First-principles data

Task: estimate the optB88-vdW//r²SCAN+rVV10 result for H2 adsorbed on amorphous HfO2 with 6.7 OH per nm², carrying the product of Mo(CO)6 → Mo(CO)5* + CO (1.19 nm² cell) (remark: not checked against measurements; one patch of a glass that a learned potential made).
Answer: molecular adsorption energy (negative if bound) -0.14 eV

Task: estimate the r²SCAN result for a Zn atom (bonded to 4 O; 3.55 Å from the defect) at interstitial H (charge +1; as a hydroxyl; nearest metals Zn at 2.4 Å, In at 2.5 Å, Zn at 2.8 Å, Zn at 2.9 Å and Ga at 3.2 Å) in amorphous InGaZnO4 with a low mass density of 4.75 g cm⁻³ (remark: such values missed their lab check; a learned potential made the glass; includes a lasting rearrangement of the glass).
Answer: quadrupole coupling C_Q of ⁶⁷Zn 37.4 MHz and field-gradient asymmetry η 0.38

Task: estimate the HSE06 result for an interstitial Cu atom paired with B at the Si position in α-quartz O2Si (P3221) (charge +1, spin 1/2, about C1 symmetry, nucleus: O with 2 Si at 1.68 to 1.69 Å and 1 Cu at 1.93 Å, 1.93 Å from the atom with the most spin).
Answer: isotropic ¹⁷O hyperfine coupling a -15.6 MHz, axial ¹⁷O hyperfine coupling b (A∥ = a + 2b) -6.29 MHz, quadrupole coupling eQVzz/h of ¹⁷O 5.15 MHz, field-gradient asymmetry η 0.60, net spin on the atom (in its Voronoi cell) 0.030 electrons and net s spin on the atom (in its PAW sphere) 0.002 electrons

Q: What does r²SCAN+rVV10//rev-vdW-DF2 give for the reaction Ru(acac)2(CO)2(g) + 6 NH3(g) → Ru(s) + 6 HCN(g) + 6 CO(g) + 13 H2(g) (acac: acetylacetonate) (remark: this method missed its lab check, putting depositions too far uphill)?
A: The electronic reaction energy is 23.74 eV, the reaction free energy with each gas at 1 bar (200 °C) is 8.45 eV, the reaction free energy with each gas at 1 bar (300 °C) is 5.97 eV and the reaction free energy with each gas at 1 bar (400 °C) is 3.47 eV.

Task: estimate the LDA result for tetragonal P42/nmc ZrO2 co-doped with V on 12.5% of cation sites and N on 6.25% of anion sites (stress-free, one quasi-random Zr28V4O60N4 cell) (remark: not checked against measurements; the tetragonal cell is distorted, and is tetragonal only on average).
Answer: mean optical permittivity 6.07

Q: What does ωB97M-V/SMD//B3LYP-D4 give for HF/H3PO4-induced Si–O scission in Si(OSiH3)(OH)2-OSiH3 (a cluster mimicking SiO2) in aqueous medium (3 further explicit waters, etchant at 1 mol/L, its parts already together, associative path) (remark: this method missed its lab check; in ωB97M-V/SMD it lies below a neighboring minimum, so is no barrier from that side)?
A: The Gibbs energy of the second transition state relative to the separated reactants (H transfer, 25 °C) is 39.9 kJ/mol.

Task: estimate the PBEsol ΔSCF on r²SCAN+rVV10 geometries result for a C atom (in C3H9Si; bonded to 3 H and Si; C-Si 1.89 Å; one of 2 alike) of reacted SiMe3(NHSiMe3) (split into C3H10NSi (on Ta) and C3H9Si (on Ta)) on structurally distorted (100)-oriented cubic TaN with a bare surface (coverage 0.65 per nm²) (remark: its lab check passed, but had no case like this; the thin slab distorts; the surface is metastable, as it has a lower form; the slab is probably too thin, so it may be 0.4 eV off; other products may be lower).
Answer: core-level C 1s binding energy (from the Fermi level, calibrated to one measured line) 284.33 eV

Q: What does PBEsol give for an isolated copper adatom at a B step on Cu(111) (remark: the same calculation in r2SCAN+rVV10 missed its lab check on barriers)?
A: The hopping barrier on the upper terrace is 0.058 eV, the hopping barrier along the step's foot is 0.352 eV, the barrier for descending the step by a hop, from its upper edge is 0.540 eV, the Ehrlich-Schwoebel barrier by a hop (descent saddle less terrace saddle) is 0.477 eV, the barrier for descending the step by exchange, from its upper edge is 0.218 eV and the Ehrlich-Schwoebel barrier by exchange (descent saddle less terrace saddle) is 0.154 eV.